Computed values

revPBE gives orthorhombic Ru3NbO8 [Cmmm] ([100] axis strained uniaxially by -4.5%) a volume of 11.0 Å³/atom. RPBE predicts that orthorhombic ordered In0.75Al0.25P [I2_12_12_1] has a volume of 25.7 Å³/atom.